{"formula": "gas-phase reaction HfCpH3 → HfCpH2 + H", "xc": "a collision-limit estimate on ωB97M(2)//PBE0-D3(BJ)", "remark": "not checked against measurements", "log₁₀ of the upper-bound high-pressure-limit rate coefficient in s⁻¹ at 200 °C": -19.9, "log₁₀ of the upper-bound high-pressure-limit rate coefficient in s⁻¹ at 300 °C": -13.5, "log₁₀ of the upper-bound high-pressure-limit rate coefficient in s⁻¹ at 400 °C": -8.9}
{"formula": "gas-phase reaction ZrEt(OMe)3 → Zr(OMe)3 + Et", "xc": "a collision-limit estimate on CCSD(T)//PBE0-D3(BJ)", "remark": "not checked against measurements", "log₁₀ of the upper-bound high-pressure-limit rate coefficient in s⁻¹ at 400 °C": -1.6}
{"formula": "gas-phase reaction Ti(nPr)(OMe)3 → Ti(OMe)3 + nPr", "xc": "a collision-limit estimate on ωB97M-V//PBE0-D3(BJ)", "remark": "not checked against measurements", "log₁₀ of the upper-bound high-pressure-limit rate coefficient in s⁻¹ at 200 °C": -3.3, "log₁₀ of the upper-bound high-pressure-limit rate coefficient in s⁻¹ at 300 °C": 0.9, "log₁₀ of the upper-bound high-pressure-limit rate coefficient in s⁻¹ at 400 °C": 3.8}
{"formula": "gas-phase reaction LaCp2I → LaCp2 + I", "xc": "a collision-limit estimate on ωB97M-V//PBE0-D3(BJ)", "remark": "not checked against measurements", "log₁₀ of the upper-bound high-pressure-limit rate coefficient in s⁻¹ at 200 °C": -26.8, "log₁₀ of the upper-bound high-pressure-limit rate coefficient in s⁻¹ at 300 °C": -19.2, "log₁₀ of the upper-bound high-pressure-limit rate coefficient in s⁻¹ at 400 °C": -13.8}
{"formula": "gas-phase reaction InMe2(NiPr2) → InMe2 + NiPr2", "xc": "a collision-limit estimate on ωB97M-V//PBE0-D3(BJ)", "remark": "not checked against measurements", "log₁₀ of the upper-bound high-pressure-limit rate coefficient in s⁻¹ at 400 °C": 0.1}
{"formula": "gas-phase reaction W(CO)5(NMe3) → W(CO)5 + NMe3", "xc": "a collision-limit estimate on ωB97M-V//PBE0-D3(BJ)", "remark": "not checked against measurements", "log₁₀ of the upper-bound high-pressure-limit rate coefficient in s⁻¹ at 200 °C": 2.2, "log₁₀ of the upper-bound high-pressure-limit rate coefficient in s⁻¹ at 300 °C": 5.1, "log₁₀ of the upper-bound high-pressure-limit rate coefficient in s⁻¹ at 400 °C": 7.0}
{"formula": "the gas-phase reaction WOF4(PH3) → WOF4 + PH3", "xc": "a collision-limit estimate on CCSD(T)//PBE0-D3(BJ)", "remark": "not checked against measurements; at the collision or kT/h limit", "log₁₀ of the upper-bound high-pressure-limit rate coefficient in s⁻¹ at 400 °C": 13.1}
{"formula": "gas-phase reaction WOCl4(AsH3) → WOCl4 + AsH3", "xc": "a collision-limit estimate on ωB97M(2)//PBE0-D3(BJ)", "remark": "not checked against measurements", "log₁₀ of the upper-bound high-pressure-limit rate coefficient in s⁻¹ at 200 °C": 12.8}
{"formula": "gas-phase reaction Cu(nacnac)(NH3) → Cu(nacnac) + NH3", "case": "nacnac: N,N'-dimethyl-2,4-pentanediiminato", "xc": "a collision-limit estimate on PBE0-D3(BJ)", "remark": "not checked against measurements", "log₁₀ of the upper-bound high-pressure-limit rate coefficient in s⁻¹ at 200 °C": 9.0, "log₁₀ of the upper-bound high-pressure-limit rate coefficient in s⁻¹ at 300 °C": 10.4, "log₁₀ of the upper-bound high-pressure-limit rate coefficient in s⁻¹ at 400 °C": 11.3}